Calculated properties

vdW-DF3-opt2 gives a (001) slab of CaBi2O4 [C2/m, no. 12] (6.1 Å thick film) an ionization potential (IP) of 5.73 eV.
PBEsol gives a (001) slab of ZrBi [P2_13, no. 198] (5.8 Å thick film) a surface energy γ of 0.58 J/m2.
HSE06 gives the (100) surface of CaLa2Ni2 [Cmmm] (8.3 Å film) (remark: doubtful: it includes the strain energy of another functional's geometry) a surface energy γ of 0.73 J/m2.
HSE06 predicts that the (001) surface of Gd2Te3 [Pnma] (11.6 Å film) (remark: doubtful: it includes the strain energy of another functional's geometry) has a surface energy γ of 0.68 J/m2.